{"compound": "amorphous HfO2 with 6.7 OH per nm²", "system": "reaction O-H* + Hf(MeCp)2Me2 → O-Hf(MeCp)2Me* + CH4 (Hf(MeCp)2Me2 = dimethylbis(methylcyclopentadienyl)hafnium) at a full inhibitor layer of aniline (bound by aniline + OH* → C6H6N* + H2O; 4.2 per nm²), less one molecule per cell,, 1.19 nm² cell", "method": "r2SCAN+rVV10", "remark": "a surface atom is drawn up, over an unknown barrier; an unconfirmed saddle; one patch of a glass that a learned potential made", "transition-state H–C distance (reacting atoms) [Å]": 1.49, "transition-state Hf–O distance (reacting atoms) [Å]": 2.30, "transition-state O–H distance (reacting atoms) [Å]": 1.10, "transition-state Hf–C distance (reacting atoms) [Å]": 2.49}